Simulation summary

* Sr27Se20S6 in R-3m: r2SCANh calculated E_gap 0.91 eV
* Fe3SbO6 in P-3: r2SCAN+U+rVV10 calculated E_gap 1.47 eV